DFT results

DFT-r2SCAN predicts that a (001) slab of Y2GeO5 (C2/c, No. 15) (Y-terminated, with O beneath, from the bulk band edges) has an ionization energy of 6.10 eV.

DFT-HSE06 gives a (10-10) slab of MgZnMnF6 (P-31c, No. 163) (terminated by ZnF2 (out of MgZnF4), with MgF2 (out of MgZnF4) and Mn2F4 beneath, from the bulk band edges) an ionization energy of 7.16 eV.

DFT-r2SCAN predicts that a (110) slab of ordered CuInSe0.5S1.5 (C2, No. 5) (Cu-terminated, with S beneath, from the bulk band edges) has an ionization energy of 5.29 eV.

DFT-HSE06 predicts that the (21-34) surface of MgHfN2 (R-3m) (ending in MgHfN2 over MgHfN2, from the bulk band edges) has an ionization energy of 4.76 eV.

DFT-HSE06 predicts that a (110) slab of ordered SrZr0.5Ti0.5O3 (I4/m, No. 87) (Sr2O2-terminated, with O beneath, from the bulk band edges) has an ionization energy of 4.92 eV.

DFT-HSE06 gives the (010) surface of MgNi4O5(O2)2 (P2/c) (ending in 2 O over 2 O and Mg, from the bulk band edges) an ionization energy of 7.09 eV.

DFT-r2SCAN predicts that a (100) slab of Ag2AlBO4 (I-4, No. 82) (O-terminated, with O beneath, from the bulk band edges) has an ionization energy of 5.84 eV.

DFT-HSE06 predicts that a (102) slab of chalcopyrite CuAlS2 (CuAlS2-terminated, with CuAlS2 beneath, from the bulk band edges) has an ionization energy of 6.38 eV.

DFT-HSE06 predicts that the (0001) surface of Mn4B2S6O25 (P-3) (ending in Mn over 3 O, from the bulk band edges) has an ionization energy of 6.83 eV.

DFT-r2SCAN gives a (10-14) slab of La2MgGeO6 (R-3, No. 148) (O-terminated, with O and La2MgGeO2 beneath, from the bulk band edges) an ionization energy of 6.69 eV.

DFT-HSE06 predicts that the (100) surface of La2TiVN5 (Cmc21) (ending in La2TiVN5 over La2TiVN5, from the bulk band edges) has an ionization energy of 3.69 eV.

DFT-HSE06 gives the (110) surface of ZrMo2O8 (Pmn21) (ending in O over O, O and Mo, from the bulk band edges) an ionization energy of 10.13 eV.

r²SCAN+rVV10 predicts that a (100) slab of Ba2YGaTe5 (Cmc21, No. 36) (terminated by a half layer of Ba2YGaTe5, with Ba2YGaTe5 beneath, from the bulk band edges) has an ionization energy of 4.66 eV.

DFT-HSE06 gives the (110) surface of AgAlSeS (I212121) (ending in Se over AgAl, from the bulk band edges) an ionization energy of 6.62 eV.

r²SCAN+rVV10 predicts that the (001) surface of BaIn2As2 (P2/m) (ending in Ba over In, from the bulk band edges) has an ionization energy of 3.39 eV.

DFT-r2SCAN predicts that a (011) slab of Pd3(AsO4)2 (P-1, No. 2) (Pd-terminated, with 2 O beneath, from the bulk band edges) has an ionization energy of 6.69 eV.

r²SCAN+U predicts that a (110) slab of Sc3MoO7 (C2221, No. 20) (O-terminated, with 2 O and 2 Sc beneath, from the bulk band edges) has an ionization energy of 5.68 eV.

DFT-HSE06 gives a (110) slab of Cs2PdBi2 (Cmcm, No. 63) (Cs-terminated, with Bi and Cs beneath, from the bulk band edges) an ionization energy of 2.72 eV.

DFT-r2SCAN gives a (100) slab of RhTaO4 (I41md, No. 109) (O-terminated, with RhTaO2 beneath, from the bulk band edges) an ionization energy of 6.46 eV.

DFT-HSE06 predicts that a (102) slab of Ba2SrO3 (Fddd, No. 70) (terminated by a half layer of Ba2O2, with BaSrO2 beneath, from the bulk band edges) has an ionization energy of 3.88 eV.

DFT-HSE06 predicts that a (11-1) slab of Mn2O(BO3) (P21/c, No. 14) (O-terminated, with OB beneath, from the bulk band edges) has an ionization energy of 5.73 eV.

DFT-HSE06 gives a (010) slab of Ca2ScSbO6 (P21/c, No. 14) (terminated by 2 O, with Ca beneath, from the bulk band edges) an ionization energy of 7.86 eV.

r²SCAN+U gives a (10-10) slab of Mg2VO3 (P-3m1, No. 164) (MgO-terminated, with VO beneath, from the bulk band edges) an ionization energy of 4.06 eV.

DFT-HSE06 gives a (010) slab of Y4TiO4Se4 (C2/m, No. 12) (terminated by Se (out of Y4TiO4Se4), with Y4TiO4Se3 (out of Y4TiO4Se4) and Y4TiO4Se4 beneath, from the bulk band edges) an ionization energy of 6.03 eV.

DFT-r2SCAN predicts that the (001) surface of brannerite-type MgV2O6 (C2/m) (ending in O over V, from the bulk band edges) has an ionization energy of 7.41 eV.

DFT-HSE06 gives the (10-1) surface of Ca2ZrTiN4 (P2/m) (ending in N over CaZr, from the bulk band edges) an ionization energy of 3.36 eV.

DFT-r2SCAN predicts that a (100) slab of SrGa2O4 (P21/c, No. 14) (terminated by a half layer of O, with a half layer of Sr, a half layer of O and O beneath, from the bulk band edges) has an ionization energy of 5.99 eV.

DFT-HSE06 predicts that a (10-1) slab of SrNb2O6 (C2/m, No. 12) (O-terminated, with O and Nb beneath, from the bulk band edges) has an ionization energy of 8.16 eV.

DFT-HSE06 gives a (100) slab of DyMn2O5 (Pbam, No. 55) (O-terminated, with O and Dy beneath, from the bulk band edges) (remark: 4f levels left out) an ionization energy of 6.50 eV.

DFT-r2SCAN gives a (100) slab of SrCuSeF (P4/nmm, No. 129) (SrCuSeF-terminated, with SrCuSeF beneath, from the bulk band edges) an ionization energy of 3.54 eV.

DFT-HSE06 predicts that the (001) surface of Y6OsI10 (P-1) (ending in I over I and I, from the bulk band edges) has an ionization energy of 4.42 eV.

DFT-HSE06 gives a (001) slab of CaIrO3-type MgGeO3 (O-terminated, with Ge beneath, from the bulk band edges) an ionization energy of 9.16 eV.